Calculated properties

| Compound | Symmetry | Case | Method | Density of electronic states g(E) within roughly 0.4 eV on either side of the Fermi level [states/eV per atom] |
|---|---|---|---|---|
| monoclinic NiIrSe4 | C2/m, #12 | sulfur dopant on a selenium site (next to 2 Ir and 1 Ni), 1 out of 24 | rev-vdW-DF2 | 0.471 |